Calculated properties

crystal  symmetry  system  functional  volume [Å³ per atom]
NiSb  P63/mmc  initial structure: wurtzite  PBEsol  20.4